Nb6Mo6Pb2SiGe [R3] | vdW-DF3-opt1 (remark: doubtful: it includes the strain energy of another functional's geometry) | mixing energy relative to Nb₃Mo₃PbGe and Nb₃Mo₃PbSi in the R3 structure: -0.727 meV/atom